reaction Ir(MeCp)(chd)* → Ir(cyclo[CH2CHCHCHCHCH])(MeCp)* + H* on Ir(111) precovered with 5.0 O per nm², 1.61 nm² cell, chd: 1,3-cyclohexadiene
functional: harmonic transition-state theory on r2SCAN+rVV10//rev-vdW-DF2
remark: the same calculation in rev-vdW-DF2 missed its lab check on clean surfaces' barriers; may be too fast, as any rise to the separated fragments isn't counted
log10 k_fwd (s⁻¹) at 200 °C: 8.8
log10 k_fwd (s⁻¹) at 300 °C: 9.6
log10 k_fwd (s⁻¹) at 400 °C: 10.2

the reaction MoI* → Mo* + I* on Mo(321)
functional: harmonic transition-state theory on optB88-vdW//rev-vdW-DF2
remark: the same calculation in rev-vdW-DF2 missed its lab check on barriers
log10 k_fwd (s⁻¹) at 200 °C: 10.4
log10 k_fwd (s⁻¹) at 300 °C: 10.7
log10 k_fwd (s⁻¹) at 400 °C: 11.0
log10 of the reverse rate constant in s⁻¹ at 300 °C, per site at unit coverages: 11.4

reaction Al(CH₃)ClI(a) → Al(CH₃)I(a) + Cl(a) on Al-terminated γ-TiAl(110)
functional: harmonic transition-state theory on r2SCAN+rVV10//rev-vdW-DF2
remark: the same calculation in rev-vdW-DF2 missed its lab check on barriers; the slab's lower magnetic state isn't used
log10 k_fwd (s⁻¹) at 200 °C: 10.2
log10 k_fwd (s⁻¹) at 300 °C: 10.7
log10 k_fwd (s⁻¹) at 400 °C: 11.0
log10 of the reverse rate constant in s⁻¹ at 300 °C, per site at unit coverages: 12.0
log10 of the reactive sticking probability at 300 °C: 0.0

the reaction Ru(C2H5)Cl3* + H* → RuCl3* + C2H6* on Ru(0001)
functional: harmonic transition-state theory on rev-vdW-DF2
remark: this method missed its lab check on barriers; only an estimate, as no saddle converged; further bonds break past the saddle
log10 k_fwd (s⁻¹ per site, unit coverages) at 200 °C: 4.1
log10 k_fwd (s⁻¹ per site, unit coverages) at 300 °C: 5.8
log10 k_fwd (s⁻¹ per site, unit coverages) at 400 °C: 7.1
log10 of the reverse rate constant in s⁻¹ at 300 °C, per site at unit coverages: 8.9

bond scission in CH₃CCH* yielding CH₃CC* + H* on hexagonal MoSi₂(10-11) terminated by Si atoms
functional: harmonic transition-state theory on optB88-vdW//rev-vdW-DF2
remark: the same calculation in rev-vdW-DF2 missed its lab check on barriers; a much lower path may exist
log10 k_fwd (s⁻¹) at 200 °C: -1.8
log10 k_fwd (s⁻¹) at 300 °C: 0.9
log10 k_fwd (s⁻¹) at 400 °C: 2.7
log10 of the reverse rate constant in s⁻¹ at 300 °C, per site at unit coverages: 2.0
log10 of the reactive sticking probability at 300 °C: 0.0

the reaction CH2N* → HCN* + H* on N-terminated ε-TaN(10-11)
functional: harmonic transition-state theory on rev-vdW-DF2
remark: this method missed its lab check on barriers
log10 k_fwd (s⁻¹) at 200 °C: 7.9
log10 k_fwd (s⁻¹) at 300 °C: 8.9
log10 k_fwd (s⁻¹) at 400 °C: 9.6
log10 of the reverse rate constant in s⁻¹ at 300 °C, per site at unit coverages: 1.8

the reaction C2H2* → 2 CH* on Al/Rh-terminated RhAl(110)
functional: harmonic transition-state theory on r2SCAN+rVV10//rev-vdW-DF2
remark: the same calculation in rev-vdW-DF2 missed its lab check on barriers
log10 k_fwd (s⁻¹) at 200 °C: -9.0
log10 k_fwd (s⁻¹) at 300 °C: -5.1
log10 k_fwd (s⁻¹) at 400 °C: -2.4
log10 of the reverse rate constant in s⁻¹ at 300 °C, per site at unit coverages: 6.5
log10 of the reactive sticking probability at 300 °C: -0.1

surface step SiH₃OC(CH₃)(CHC(CH₃)(O))* → SiH₂OC(CH₃)(CHC(CH₃)(O))* + H* on the Co(0001) surface
functional: harmonic transition-state theory on r2SCAN+rVV10//rev-vdW-DF2
remark: the same calculation in rev-vdW-DF2 missed its lab check on barriers; a lower, chelated state may have been missed; the path may rise further; it probably has a faster way to split; only an estimate, as no saddle converged; further bonds break past the saddle
log10 k_fwd (s⁻¹) at 200 °C: 9.2
log10 k_fwd (s⁻¹) at 300 °C: 9.6
log10 k_fwd (s⁻¹) at 400 °C: 10.0

reaction Ti(CH3)Cp2* → Ti(CH3)(Cp)* + (Cp)* on Si-terminated C54-TiSi2(111)
functional: harmonic transition-state theory on r2SCAN+rVV10//rev-vdW-DF2
remark: the same calculation in rev-vdW-DF2 missed its lab check on barriers; a much lower path may exist; DFT didn't follow the whole path
log10 k_fwd (s⁻¹) at 200 °C: -1.9
log10 k_fwd (s⁻¹) at 300 °C: 0.7
log10 k_fwd (s⁻¹) at 400 °C: 2.6

elementary step W(CH₃)* + * → W(CH₂)* + H* on tetragonal WSi₂(112) with Si termination
functional: harmonic transition-state theory on optB88-vdW//rev-vdW-DF2
remark: the same calculation in rev-vdW-DF2 missed its lab check on barriers; the barrier may be too low, as DFT didn't follow the whole path
log10 k_fwd (s⁻¹) at 200 °C: 4.2
log10 k_fwd (s⁻¹) at 300 °C: 5.5
log10 k_fwd (s⁻¹) at 400 °C: 6.5
log10 of the reverse rate constant in s⁻¹ at 300 °C, per site at unit coverages: 6.3

reaction CHCHCH* → C₂H₂* + CH* on Si-terminated MnP-type RhSi(011) (axes b < a < c)
functional: harmonic transition-state theory on rev-vdW-DF2
remark: this method missed its lab check on barriers
log10 k_fwd (s⁻¹) at 200 °C: -8.3
log10 k_fwd (s⁻¹) at 300 °C: -4.6
log10 k_fwd (s⁻¹) at 400 °C: -2.0
log10 of the reverse rate constant in s⁻¹ at 300 °C, per site at unit coverages: 5.4

H transfer from adsorbed Cp to the N/Ti-terminated TiN(100) surface to form cyclo[CCHCHCHCH]* and H*
functional: harmonic transition-state theory on rev-vdW-DF2
remark: this method missed its lab check on barriers
log10 k_fwd (s⁻¹) at 200 °C: -9.1
log10 k_fwd (s⁻¹) at 300 °C: -5.4
log10 k_fwd (s⁻¹) at 400 °C: -2.8
log10 of the reverse rate constant in s⁻¹ at 300 °C, per site at unit coverages: 8.2

CCCC* → CCC* + C* on Al/Ir-terminated IrAl(110)
functional: harmonic transition-state theory on RPBE//rev-vdW-DF2
log10 k_fwd (s⁻¹) at 200 °C: -11.9
log10 k_fwd (s⁻¹) at 300 °C: -7.5
log10 k_fwd (s⁻¹) at 400 °C: -4.4
log10 of the reverse rate constant in s⁻¹ at 300 °C, per site at unit coverages: -0.2

elementary step H₂O* + O* → 2OH* on NiAl(110) with mixed Al/Ni termination
functional: harmonic transition-state theory on optB88-vdW//rev-vdW-DF2
remark: the same calculation in rev-vdW-DF2 missed its lab check on barriers
log10 k_fwd (s⁻¹ per site, unit coverages) at 200 °C: 10.5
log10 k_fwd (s⁻¹ per site, unit coverages) at 300 °C: 10.8
log10 k_fwd (s⁻¹ per site, unit coverages) at 400 °C: 11.0
log10 of the reverse rate constant in s⁻¹ at 300 °C, per site at unit coverages: 9.5

elementary step Al(C₂H₅)₃Cl* → Al(C₂H₅)₂Cl* + C₂H₅* on CoAl(110) with mixed Al/Co termination
functional: harmonic transition-state theory on r2SCAN+rVV10//rev-vdW-DF2
remark: the same calculation in rev-vdW-DF2 missed its lab check on barriers; close to its periodic image, so may depend on the cell's size; the barrier may be too low, as DFT didn't follow the whole path; the slab's lower magnetic state isn't used
log10 k_fwd (s⁻¹) at 200 °C: 12.1
log10 k_fwd (s⁻¹) at 300 °C: 12.3
log10 k_fwd (s⁻¹) at 400 °C: 12.4
log10 of the reverse rate constant in s⁻¹ at 300 °C, per site at unit coverages: 4.8

surface decomposition of AlH₃Cl* to AlH₂Cl* + H* on the Al termination of Al₃Ti(110)
functional: harmonic transition-state theory on RPBE//rev-vdW-DF2
remark: the saddle is mainly another motion than the bond's breaking
log10 k_fwd (s⁻¹) at 200 °C: 10.5
log10 k_fwd (s⁻¹) at 300 °C: 10.8
log10 k_fwd (s⁻¹) at 400 °C: 11.1
log10 of the reverse rate constant in s⁻¹ at 300 °C, per site at unit coverages: 10.0